Computed values

crystal; symmetry; method; result
CuCrZrS4; P2/m, #10; r2SCAN meta-GGA; "shear modulus 32.4 GPa; Young's modulus 84.7 GPa; Poisson ratio 0.31; density 4.34 g/cm³; hydrostatic bulk modulus 70.4 GPa; universal anisotropy index 2.5"
Ag7Se; Fm-3m, #225; r2SCAN meta-GGA; "absorption of a small sphere in water (400 to 700 nm) 24 μm²/μm³; absorption of a small sphere in water (700 to 1350 nm) 3.6 μm²/μm³"
MgPd2Al5; Immm; r2SCAN meta-GGA; "colour CIELAB (L*) 83; colour CIELAB (a*) -1; colour CIELAB (b*) -1; colour CIELAB (C*) 2"
Co3Cr3Te2O16; Cm, #8; r2SCAN+U; bulk modulus 132 GPa